* orthorhombic LaO(O$_{2}$) [Cmcm]: r2SCAN with spin-orbit coupling in second variation (remark: hardly tested for such a crystal) orbital moment of the most magnetic atom in r2SCAN 0.000 μB
* cubic SrSi$_{2}$ [P4$_{3}$32]: derived from r2SCAN and from the RPA on formation and cohesion (on r2SCAN's orbitals) disagreement between the RPA's formation energy and the functional's 0.054 eV per atom
* pyrite-type SiO$_{2}$: r2SCAN meta-GGA bulk modulus 351 GPa; vs experiment: SiO2 (amorphous, fused quartz): bulk modulus = 36.4 GPa (ultrasonic)
* hexagonal BaRh$_{3}$Sn$_{2}$ (20$\bar{2}$1) surface [P6/mmm]: r2SCAN meta-GGA (remark: perhaps lowered by a distortion) surface energy 1.14 J/m2
* rhombohedral Bi$_{2}$TeS$_{2}$ [R3m]: the RPA on a reaction (on r2SCAN's orbitals) energy given off on taking up O2 by the RPA 3.97 eV per molecule
* rhombohedral NaScS$_{2}$ [R$\bar{3}$m]: r2SCAN meta-GGA volume 20.1 Å³/atom
* Ag2HgGeO4 [Fmm2, no. 42]: r2SCAN meta-GGA volume 15.3 Å³/atom
* Ca2Pd2Ge [Fdd2], (101) surface: r2SCAN meta-GGA surface energy 1.01 J/m2